First-principles data

orthorhombic CaSnO3 (100), thickness t = 8.5 Å by hybrid DFT (HSE06) => calculated smallest direct gap 3.203 eV
In3Al2NP4 (010) (Cm), thickness t = 5.9 Å by DFT (LDA) => calculated smallest direct gap 0.905 eV
K2Cd3SnP4 (010) (Cm), thickness t = 8.6 Å by hybrid DFT (HSE06) => calculated smallest direct gap 1.150 eV
LiLaAg2P2 (P-3m1), (10-10) surface, 11.1 Å film by DFT (r2SCAN) => calculated smallest direct gap 0.289 eV
SrSO3 (P21/m) by DFT (PBEsol) => calculated smallest direct gap 4.326 eV
ZnBr2 (110) (I-42d), thickness t = 10.2 Å by DFT (r2SCAN) => calculated smallest direct gap 3.702 eV
AgAlO2 (I-42d), (110) surface, 5.2 Å film by hybrid DFT (HSE06) => calculated smallest direct gap 2.986 eV
CsClF (I4/mmm), (110) surface, 9.0 Å film by r2SCAN+SOC => calculated smallest direct gap 3.662 eV